First-principles data

formula & symmetry & system & method & longest distance from Te to its first shell of neighbours [Å] & strain normal to the (001) plane [%] \\
\hline
Li$_2$CdSiSe$_2$STe & Cm, monoclinic & ε$_{biax}$ = +0.8% in the (001) plane & r2SCAN meta-GGA & 2.838 & -0.978 \\
CuAlSTe & Cc, monoclinic & ε$_{biax}$ = +1% in the (001) plane & r2SCAN meta-GGA & 2.621 & -1.150 \\